Calculated properties

- Ir1 La6 O12 in R-3: HSE06 calculated band gap 2.27 eV
- In3 Sb3 Tb10 in P-62m, no spin: r2SCAN+rVV10 volume 28.2 Å³ per atom
- Ag3 Li1 in Pm-3m, (221) face: r²SCAN surface energy 0.94 J/m²
- two-layer pseudowollastonite (calcium metasilicate): r²SCAN electronic permittivity by r2SCAN 2.72